Simulation summary

We ran r2SCANh on Ca$_4$SiTe$_2$ (space group I-42d, no. 122) and found that its atomic volume is 29 Å3/atom.
When Ti$_3$Ge$_2$N$_2$ (space group P-3m1, no. 164) is calculated with r²SCAN, the atomic volume is 13 Å3/atom.